formula, space group, functional, ΔE_mix vs. Imm2 SnGe and Imm2 SnSi [meV per atom], maximum zone-centre vibrational frequency of the computational cell [1/cm]
ordered Sn0.5Si0.25Ge0.25, No. 44, PBE, 2.845, 335.5